First-principles data

- ZnNiO₂ in R3m, spins up-up-down-down: BEEF-vdW density of electronic states g(E) within roughly 0.4 eV on either side of the Fermi level 0.662 states/eV per atom, highest spin magnetic moment among all atomic sites 1.329 Bohr magnetons, total energy relative to the ferromagnetically initialised calculation 90.79 meV per Ni atom
- Pt₃PdS₈ in R3̄m: rev-vdW-DF2 m_h* (harmonic average over directions) 1.824 m0